DFT results

SevenNet-l3i5 (machine-learned potential) run on GaInPSb [R3m, rhombohedral], +3% axial strain along [11-20] at fixed cross-section finished: strain energy per atom = 5.008 meV/atom, stress along the uniaxial loading direction (positive for tension) = 1.849 GPa